Simulation summary

Task: estimate the hybrid DFT (HSE06) result for tetragonal CoRuAu$_2$ intermetallic (No. 119) (on the lattice of RuRhAu2).
Answer: calculated bandgap 0.0 eV

Task: estimate the WC result for orthorhombic MnCoRuSn intermetallic (No. 47).
Answer: density of states within about 0.2 eV of the Fermi energy 0.569 states/eV per atom, Fermi velocity averaged over the Fermi surface 2.079 10⁵ m/s, spin polarisation near the Fermi level 76.93 % and maximum local spin moment 3.253 μB

Task: estimate the r2SCAN+rVV10 result for trigonal zirconium ruthenium bromide (ZrRuBr$_6$) (No. 157) (on the lattice of ZrRuI6).
Answer: wavenumber of the lowest-lying optical phonon at the Brillouin zone centre (negative if imaginary) 14.93 cm-1

Q: What does r2SCAN+D3(BJ) give for cubic titanium aluminum oxide (Ti$_6$Al$_2$O) (No. 225)?
A: The calculated bandgap is 0.0 eV.

Q: What does r2SCAN+D3(BJ) give for trigonal TaMoSe$_3$Te (No. 156)?
A: The V/N is 22 A^3/atom.

Q: What does DFT (r2SCAN) give for rhombohedral lithium iron lead oxide (LiFePb$_2$O$_6$) (No. 146)?
A: The net magnetization is 0.1 μB/atom.

Q: What does DFT (PBEsol) give for orthorhombic Sr$_2$Zn$_3$HgAl$_4$ intermetallic (No. 38)?
A: The V/N is 21 A^3/atom.

Q: What does DFT (PBEsol) give for antiperovskite Sr3PbO (Pm-3m) (+2% biaxial strain in the (110) plane, other dimensions held)?
A: The wavenumber of the lowest-lying optical phonon at the Brillouin zone centre (negative if imaginary) is 58.69 cm-1.

Task: estimate the DFT (PBEsol) result for trigonal Cd$_3$ZnS$_3$Se (No. 156) (remark: without LO-TO splitting).
Answer: highest phonon wavenumber at q = 0 (without LO–TO splitting) 320 cm-1

Q: What does PBEsol+DMFT give for trigonal strontium ruthenium iridium selenide (SrRuIrSe$_6$) (No. 149)?
A: The largest screened d-shell local moment in the paramagnetic phase is 0.092 μB, the maximum short-time (τ = 0) d-shell moment is 1.376 μB and the quasiparticle mass enhancement is 1.050.

Q: What does optPBE-vdW give for hexagonal zirconium telluride (Zr$_2$Te) (No. 194)?
A: The density of states within about 0.2 eV of the Fermi energy is 0.477 states/eV per atom.

Q: What does PBEsol+DMFT give for tetragonal YTiCu intermetallic (No. 129)?
A: The largest screened d-shell local moment in the paramagnetic phase is 0.307 μB, the maximum short-time (τ = 0) d-shell moment is 1.703 μB and the quasiparticle mass enhancement is 1.244.